Computed values

transition-state theory with Eckart tunneling on PW6B95-D3(BJ)//ωB97X-D3(BJ) run on gas-phase ligand exchange Ru(CH3)Cp(CO)2 + AlCl3 → Ru(CH3)Cl(CO)2 + AlCpCl2 (remark: not checked against measurements; in ωB97M-V at 300 °C it's limited by the products' separation, so only an upper bound; a lower saddle may exist) finished: log10 of the high-pressure-limit rate constant (cm³ molecule⁻¹ s⁻¹) at 100 °C = -29.0, log10 of the high-pressure-limit rate constant (cm³ molecule⁻¹ s⁻¹) at 200 °C = -24.4, log10 of the high-pressure-limit rate constant (cm³ molecule⁻¹ s⁻¹) at 300 °C = -21.4, log10 of the high-pressure-limit rate constant (cm³ molecule⁻¹ s⁻¹) at 400 °C = -19.4
HSE06 hybrid DFT run on m-ZrO2, zirconium-site gold, charge 0, spin 1/2, about C1 symmetry, nucleus: Zr with 7 O at 2.06 to 2.25 Å, 4.77 Å from the atom with the most spin (remark: this charge is never the stable one; the isotropic part is numerically unsure by about 3 MHz; the isotropic part lacks core polarization) finished: a_iso(⁹¹Zr) = -2.64 MHz
PBE0-D3(BJ) run on gas-phase reaction Cu(C5Me5) → Cu + C5Me5 (remark: not checked against measurements) finished: ΔrS(298 K, 1 bar) = 141 J/(mol K)
rev-vdW-DF2 run on a-SiO2 surface at a coverage of 4.1 OH/nm², band of the symmetric C-H stretch of CH3 bonded to O (the lower in wavenumber of 2 such; one mode per cell) at the reacting site after the step O-H* + O-Hf(OMe)3* → (O)2Hf(OMe)2* + MeOH (earlier: Hf(OMe)4 monomer binds at O-H and loses OMe as MeOH), 1.5 nm² cell (remark: not checked against measurements; one small patch, and a learned potential made the glass; the product may have lower forms) finished: absolute IR intensity A per cell (E-field perpendicular to the surface) = 1.3 km/mol
optB88-vdW//rev-vdW-DF2 run on reaction 4 Ti(CH3)Cl3(g) + 3/2 N2H4(g) → TiN(s) + 3 TiCl4(g) + 4 CH3(g) + 2 NH3(g) (remark: this method missed its lab check, putting depositions too far uphill) finished: electronic energy change of the reaction, ΔE = 1.23 eV, Gibbs reaction energy at 200 °C, all gases at 1 bar each = -1.17 eV, Gibbs reaction energy at 300 °C, all gases at 1 bar each = -1.59 eV, Gibbs reaction energy at 400 °C, all gases at 1 bar each = -2.00 eV
HSE06 (partly with r2SCAN force constants) + T-matrix and Boltzmann transport run on rhombohedral GaInZnO4 in No. 160, indium-site boron, ordered model, charge +3, 1 unpaired electron, B relaxed off the site, no free-carrier scattering, averaged over directions (remark: the same calculation in r2SCAN missed its lab check on dopants that give free carriers; the defect's scattering is probably a little low; leaves out scattering by the defect's spin or reorientation; the real, disordered material conducts heat much less well) finished: defect concentration for a 10% reduction in lattice thermal conductivity at room temperature = 1.4e+19 per cm³, defect concentration for a 50% reduction in lattice thermal conductivity at room temperature = 2.2e+20 per cm³
r2SCAN meta-GGA run on amorphous In-Ga-Zn oxide (In:Ga:Zn = 3:2:1), O atom (bonded to 1 In, 2 Ga and 1 Zn at 1.98 to 2.15 Å), defect-free, quenched sample 6 (remark: such values missed their lab check; a learned potential made the glass) finished: ¹⁷O quadrupole coupling constant (C_Q) = 2.13 MHz, η (EFG) = 0.74
PW6B95-D3(BJ)//ωB97X-D3(BJ) run on gas-phase ligand exchange Rh(Me-amd)(CO)2 + AlCl3 → RhCl(CO)2 + Al(Me-amd)Cl2, Me-amd: N,N'-dimethylacetamidinate (remark: not checked against measurements) finished: enthalpy of the singlet transition state for step 1 of 2 relative to the separated reactants at 298 K = -147.2 kJ mol⁻¹
PW6B95-D3(BJ)//ωB97X-D3(BJ) run on complex of Zr(SiHCl2)F3 with HF resulting from gas-phase silyl group transfer between ZrF4 and SiH2Cl2, singlet (remark: not checked against measurements) finished: ΔH_298 with respect to the isolated reactants = 156.8 kJ mol⁻¹
HSE06-D3(BJ)//r2SCAN+rVV10 run on otherwise clean Ge(001)-2×1 under −1.5% in-plane strain, reaction PH2* → PH* + H* (decomposition of an adsorbed fragment; the group's H moves to a surface Ge atom that is two bonds from its site, and its P atom bonds to a surface Ge atom that is two bonds from its site) at the two atoms of one dimer (Ge-PH2 and Ge-H), 2.48 nm² cell (remark: not checked against measurements) finished: reaction energy for forming the product at the most favorable site found = 0.07 eV
HSE06 ΔSCF on r2SCAN+rVV10 geometries run on Si0.5Ge0.5(100) with Si–OH and Ge–H on every dimer, alternating sides along the dimer row, C atom (in C2H6Al; bonded to 3 H and Al; one of 2 alike) of reacted AlMe3 (split into C2H7AlO (with OH from the slab, with no bond to the surface) and CH3 (on Si)), coverage 0.82 per nm² (remark: its lab check passed, but had no case like this; one random arrangement of the alloy; other products may be lower) finished: C 1s binding energy (referenced to the vacuum level of the adsorbate-free surface, calibrated to one measured line) = 288.19 eV
HSE06 hybrid DFT run on monoclinic HfO2 in No. 14, hafnium-site niobium adjacent to hafnium-site scandium, in its lowest form at each charge (remark: not checked against measurements) finished: lowest eigenvalue of the elastic dipole tensor in charge state 0 (positive for lattice expansion) = -7.0 eV, second-largest principal component of the elastic dipole tensor for charge state 0 (positive if the defect expands the lattice) = -4.6 eV, P1 in the 0 charge state (elastic dipole principal values ordered P1 ≥ P2 ≥ P3, positive for dilatation of the crystal) = -3.7 eV